| Compound | Space group | Case | Method | Result |
|---|---|---|---|---|
| Ba3CaBiTe2Br | No. 71 | - | HSE06 hybrid DFT | calculated electronic band gap 1.14 eV |
| ZrAuCl6 | No. 2 | - | HSE06+D3(BJ) | atomic volume 24.6 Å³ per atom |
| AgNi2VS4 | No. 111 | under uniaxial strain of +2.4% in the [110] direction | DFT-LDA | calculated electronic band gap 0.00 eV |
| W3Se4Te2 | No. 164 | in the Zr3Se4Te2 lattice | rVV10 | electronic density of states near the Fermi level (within about 0.2 eV) 0.589 states/eV per atom |
| Ti2RhPtPb2 | No. 187 | - | PET-OMat-S (machine-learned potential) | bulk modulus B0 120 GPa |
| KInS2 | No. 156 | - | DFT (PBEsol) | ΔEf -0.85 eV atom⁻¹ |
| MgLuZn | P-62m | - | DFT (PBEsol) | atomic volume 20.8 Å³ per atom |
| Cd4SbAs3Br4 | No. 8 | - | rVV10 | bulk modulus B0 18 GPa |